Within PBEsol+D3, Ga2PBr [R3m] is found to have a hole effective mass (harmonic mean over directions) of 0.483 m0.

Within DFT-r2SCAN, KH2PO3Te [Cm] (remark: doubtful) is found to have a hole effective mass (harmonic mean over directions) of 1.735 m0.

monoclinic InGaO3 [No. 8] (+2% uniaxial strain along [010]) was studied in DFT-PBE, where its hole effective mass (harmonic mean over directions) equals 2.032 m0.

Sn3Ge3N8 [C2] (+0.5% uniaxial strain along [100]) was studied in GLLB-SC (remark: doubtful), where its hole effective mass (harmonic mean over directions) equals 1.528 m0.